Calculated properties

[r2SCAN+rVV10] clean (100) facet of the cubic polymorph of TaN (distorted structure), surface Ta atom (bonded to 5 N, and to I of the adsorbate; 0.6 Å below the adsorbate-free surface's top heavy atom; one of 2 alike) beside intact adsorbed SiH2I2, areal coverage of 0.65 per square nanometer (remark: the thin slab distorts; the surface is metastable, as it has a lower form; at best metastable, as a reacted form is lower): shortest bond length Ta-N = 2.23 Å, longest bond length Ta-N = 2.30 Å, bond length Ta-I (to the adsorbate) = 2.94 Å
[r2SCAN+rVV10] amorphous AlF3, ligand transfer F* + Zn(C2H5)2 → C2H5* + ZnF(C2H5), which hands C2H5 to a top Al atom (originally bonded to 5 F), 1.39 nm² cell (remark: not checked against measurements; one site of one small amorphous model): adsorption energy before reaction (negative if bound) = -1.04 eV, reaction energy (from the separated reactants to the separated products) = 0.70 eV, reaction energy (from the separated reactants to the adsorbed products, before desorption) = -0.03 eV, desorption energy of the gaseous product = 0.73 eV
[r2SCAN ΔSCF on r2SCAN+rVV10 geometries] α-cristobalite SiO2(101) with 4.9 Q³ silanols/nm², C atom (bonded to 3 H and C; one of 2 alike) of intact adsorbed GaMe2(OiPr), areal coverage of 0.61 per square nanometer (remark: not checked against measurements): core-level C 1s binding-energy shift (relative to C bonded to 3 H and C in gaseous GaMe2(OiPr), a mean over 2 such atoms) = -0.10 eV, initial-state part of the C 1s shift (relative to C bonded to 3 H and C in gaseous GaMe2(OiPr), a mean over 2 such atoms) = 0.53 eV, final-state (screening) part of the C 1s shift (relative to C bonded to 3 H and C in gaseous GaMe2(OiPr), a mean over 2 such atoms) = -0.63 eV
[RPBE] isolated Co adatom on Co(0001) with 0.25 ML O (remark: the added element's arrangement is assumed): distance to the nearest O atom (at the easiest hop's saddle) = 1.87 Å, height above the clean surface's outermost atom (at the easiest hop's saddle) = 0.59 Å, Bader charge (at the easiest hop's saddle) = 0.45 e, magnitude of its Hirshfeld spin moment (at the easiest hop's saddle) = 2.06 μB
[CCSD(T)//ωB97X-D3(BJ)] gaseous BMe2(AsH3), name: (arsine)dimethylboron (remark: not checked against measurements; the neutral has a lower form; this method's vertical and adiabatic electronic energies are in an impossible order, so at least one is poor): adiabatic electron affinity (the anion is rearranged) = 3.51 eV
[rev-vdW-DF2] the reaction N2H4* → NH2NH* + H* on Ru(10-15) precovered with 0.6 cymene per nm², 1.69 nm² cell, cymene: p-cymene (remark: the search may have missed a lower arrangement of the layer): N-H distance in the transition state (breaking bond) = 1.52 Å, magnitude of the transition state's imaginary frequency (rigid slab) = 1215 cm-1, net Bader charge on the adsorbate in the transition state = -0.20 e, zero-point correction to the forward barrier = -0.24 eV
[transition-state theory on r2SCAN+rVV10] SiOₓ glass (x = 1.5, simulated as Si44O66), one NH3 molecule, in the limiting constriction of one cell, whose centre lies 2.77 Å from the nearest atom of the undistorted network, shortest contact 2.32 Å for H···O (remark: not checked against measurements; the glass is a bond-switching model; for the intact gas, which may also react with the glass; the gas only turns or shifts at the saddle; one of the path's saddles is unconfirmed, so the barrier may be too low; uncertain by an order of magnitude or more; a real film may be far more permeable): log10 of the permeability in mol/(m s Pa) (that cell's, dilute gas, 200 °C) = -15.1, log10 of the permeability in mol/(m s Pa) (that cell's, dilute gas, 400 °C) = -14.8, log10 of the permeability in mol/(m s Pa) (that cell's, dilute gas, 900 °C) = -14.4
[LAK on r2SCAN geometries] non-crystalline In-Zn oxide of metal composition In:Zn = 1:2, Zn atom (bonded to 4 O; 2.88 Å from the defect) at interstitial H (charge +1; as a hydroxyl; nearest metals Zn at 2.4 Å, Zn at 2.4 Å, Zn at 2.5 Å, Zn at 2.6 Å and In at 2.6 Å) (remark: such values missed their lab check; a learned potential made the glass): quadrupole coupling C_Q of ⁶⁷Zn = 27.0 MHz